When the reaction Ni(iPr-amd)2* → Ni(iPr-amd)* + iPr-amd* on Ni/Si-terminated NiSi(010) (axes b < a < c) (iPr-amd: N,N'-diisopropylacetamidinate) is calculated with optB88-vdW//rev-vdW-DF2 (remark: this method puts whole depositions too far uphill; the surface itself rearranges), the reaction energy with each species adsorbed separately is -2.57 eV. When the reaction Si-H + NH3 → Si-NH2 + H2 of one molecule with one Si-H bond in hydrogenated silicon-rich silicon nitride (SRN, a-SiN:H, H atomic fraction 13%) represented by Si52N56H16 (one site selected for low TS energy, d(Si–H) = 1.49 Å, attacked Si with 2 H and 2 N neighbors, leaving H with 1 Si) is calculated with rev-vdW-DF2 on r2SCAN+rVV10 geometries (remark: the same calculation in r2SCAN+rVV10 missed its lab check on reaction energies; the glass is a bond-switching model), the reaction energy E_rxn (w.r.t. the isolated molecule and bare glass, by-product outgassed, negative if downhill) is -0.66 eV. When the reaction N2H4* → 2 NH2* on Rh(111) precovered with 1.9 (Cp) per nm² (1.57 nm² cell) is calculated with optB88-vdW//rev-vdW-DF2 (remark: not checked against measurements), the reaction energy with each species adsorbed separately is -1.31 eV. When the step AlH(CH3)2* + CuI* → AlH(CH3)2I* + Cu* on θ-CuAl2(101) terminated by Al/Cu is calculated with r2SCAN+rVV10//rev-vdW-DF2 (remark: this method puts whole depositions too far uphill; a bond is so stretched that an adsorbate may be little more than its pieces), the reaction energy with each species adsorbed separately is -0.13 eV. We ran r2SCAN+rVV10//rev-vdW-DF2 on dissociation of adsorbed SiH3Cl into SiH3* and Cl* on Si-terminated WSi2(112) (tetragonal phase) bearing 4.8 CH3 per nm² (supercell area of 1.24 nm²) (remark: not checked against measurements) and found that its reaction energy with each species adsorbed separately is 0.33 eV. We ran RPBE//rev-vdW-DF2 on the reaction CHC* → CH* + C* on Al-terminated Ni2Al3(10-11) (remark: not checked against measurements) and found that its reaction energy with each species adsorbed separately is -1.44 eV. We ran RPBE//r2SCAN+rVV10 on the etch step (*N)2SiF2 + H2O(g) → (*N)SiF2(OH) + *NH (H2O breaking the Si-N back bond; once the site has reacted with 1 HF; the site also has a dative bond to *NH2) on β-Si3N4(0001) with 6.0 F and 6.0 NH per nm² (1.50 nm² cell) (remark: not checked against measurements; other bonds change too) and found that its product energy minus the sum of the isolated reactant energies is -0.98 eV and its ΔE_rxn (separated reactants → product, best site found) is -1.19 eV. We ran rev-vdW-DF2 on the reaction Sc(CH3NC(CH3)NCH2)Cp2* → ScCp2* + CH3NC(CH3)NCH2* on Sc/Si-terminated ScSi(010) (axes c < a < b) (remark: this method puts whole depositions too far uphill; an adsorbate's ring lies on the surface, and has nearly left its metal) and found that its reaction energy with each species adsorbed separately is 0.17 eV. We ran r2SCAN+rVV10 on the etch step (*Si)SiCl3 + *Si-Cl → *Si-*Si + SiCl4(g), where the two that stay were already bonded before the step (SiCl4 leaving, with a neighbour's Cl; once the site has reacted with 2 Cl2; Ge in place of one of the site's Si neighbours) on (2×1) Si(100) with Cl on every dimer atom, one each (1.18 nm² supercell) (remark: not checked against measurements; includes the strain of a crowded layer; the atom is taken from another neighbour than the equation's) and found that its ΔE_rxn (separated products, best site found) is -1.42 eV. When the reaction TaH2(NH3)Cp2* → TaH(NH3)Cp2* + H* on N-terminated ε-TaN(10-11) is calculated with rev-vdW-DF2 (remark: this method puts whole depositions too far uphill; an adsorbate's ring lies on the surface, and has nearly left its metal), the reaction energy with each species adsorbed separately is -0.53 eV. We ran PBE0-D3(BJ) on r2SCAN+rVV10 geometries on the reaction Se-Se + CH3OH → Se-OCH3 + H-Se of one molecule with one Se-Se bond in amorphous GeSe2 network (single bond picked as typical, 2.35 Å, attacked Se with Se/Ge neighbour counts 1/1, leaving Se with Se/Ge counts 1/1, angle 97° to the bond) (remark: the same calculation in r2SCAN+rVV10 missed its lab check on reaction energies; a learned potential made the glass; includes a lasting rearrangement of the glass) and found that its ΔE_rxn (vs. free molecule + empty glass, negative = favourable) is 1.35 eV. When the reaction Ti(NMe2)3* → Ti(NMe2)2* + NMe2* (further dissociation; following Ti(NMe2)4 → Ti(NMe2)3* + NMe2*; the grafted Ti is bonded to three Co of the surface) on Co(0001) clean surface (0.84 nm² supercell) is calculated with rev-vdW-DF2//r2SCAN+rVV10 (remark: not checked against measurements), the reaction energy is 1.04 eV and the best-site reaction energy to the product, among the sites sampled is 0.66 eV.